SrPt3 [C2/m, No. 12] by HSE06 -> density of states within about 0.4 eV of the Fermi energy 0.447 states/eV per atom
RuNiAl12 [Amm2, No. 38] by HSE06 -> density of states within about 0.4 eV of the Fermi energy 0.342 states/eV per atom